r²SCAN+rVV10 with HSE06 band edges predicts that As-site Sc in arsenic(III) selenide (As2Se3) (C2/m) (4i lattice site, nearest-neighbour shell of 6 Se atoms, mean separation 2.68 Å) (remark: a further charge may be stable; this method missed its lab check) has a sole stable charge state of 0.00 e.
DFT-HSE06 predicts that Ge-site Mg in Ge4SeS3 (P-1) (ordered-alloy cell, site 2i, S coordination number 3, mean interatomic distance to these S atoms 2.44 Å) has a sole stable charge state of 0.00 e.
r²SCAN with HSE06 band edges gives Ga-site B in Ga7AlAs8 (F-43m) (ordered compound, not a random alloy, Wyckoff site 4a, 4 × As at d_avg = 2.46 Å) a sole stable charge state of 0.00 e.
DD-RSH-CAM gives Ce on Ga's site in Ga3AlP4 (P-43m) (an ordered alloy) (remark: not checked against measurements) a sole stable charge state of 0.00 e.
r²SCAN with HSE06 band edges gives Ar in an interstitial position in cubic calcium difluoride (remark: a lower state may be missing) a sole stable charge state of 0.00 e.
DD-RSH-CAM predicts that B on Al's site in GaAlSb2 (P-4m2) (an ordered alloy) has a sole stable charge state of 0.00 e.
r²SCAN with HSE06 band edges predicts that K in an interstitial position in cubic boron monoarsenide (F-43m) (remark: the carriers may be the host's own; a lower state may be missing; a further charge may be stable) has a sole stable charge state of 1 e.
DD-RSH-CAM gives Mg-site Be in MgZn7Se8 (F-43m) (ordered alloy) a sole stable charge state of 0.00 e.